DFT results

| crystal | symmetry | functional | effective valence band density of states (300 K) [cm⁻³] | splitting between the top valence band and the next same-spin band [eV] | energy distance to the opposite-spin VBM [eV] |
|---|---|---|---|---|---|
| Ba2Cl8Np | C2/m, no. 12 | r²SCAN+rVV10 | 1.1e+21 | 0.00 | 0.16 |
| KMnO5Pa | C2/c, no. 15 | r²SCAN+U | 4.1e+19 | 0.54 | 1.41 |
| F8PuRbSn2 | P2/m, no. 10 | r²SCAN+rVV10 | 2.6e+21 | 0.00 | 1.79 |
| AgCl6Li2V | R3, no. 146 | r²SCAN+U | 7.6e+20 | 0.00 | 0.21 |
| Co3Ni2O16Te3 | Cm, no. 8 | r²SCAN+U | 6.8e+20 | 0.12 | 0.11 |
| Na3Pu2ScSe6 | C2/m, no. 12 | r²SCAN+rVV10 | 1.2e+19 | 0.22 | 1.33 |
| AmO6U2 | P2, no. 3 | r²SCAN+U | 1e+20 | 0.02 | 2.70 |
| F8In2MoNa | C2/m, no. 12 | r²SCAN+U | 1.7e+20 | 0.24 | 0.35 |
| Sr2V3O8 | C2/m | r²SCAN+U | 7e+20 | 0.01 | 1.61 |
| LiCuSbO4 | Imma | r2SCAN meta-GGA | 1.9e+20 | 0.06 | 0.04 |
| C6H12CuN4OS2 | Cc | r²SCAN+rVV10 | 7.5e+20 | 0.00 | 0.11 |
| K2BaMnV2O8 | P-3m1 | r²SCAN+U | 1.8e+21 | 0.00 | 1.07 |
| Cu2F8GdTl | I422, no. 97 | r2SCAN meta-GGA | 2e+21 | 0.41 | 0.00 |
| C22H24N4NiO8 | P-1 | r²SCAN+rVV10 | 8.4e+19 | 0.29 | 0.12 |
| IO6RbRh | P312, no. 149 | r2SCAN meta-GGA | 1.5e+20 | 0.29 | 0.22 |
| Li3Ni4O8 | C2/m, no. 12 | r²SCAN+U | 6.2e+19 | 0.00 | 0.00 |